Calculated properties

[PBEsol on r2SCAN+rVV10 geometries] a free-standing (-111) film of 6 cation layers cut from monoclinic (P21/c) HfO2, bare, doped with 1 Ce for Hf per 44 Å² cell, dopants in the outermost cation layer (remark: the same calculation in r2SCAN+rVV10 missed its lab check): segregation energy from the film's middle (negative if favorable) = -1.092 eV per Ce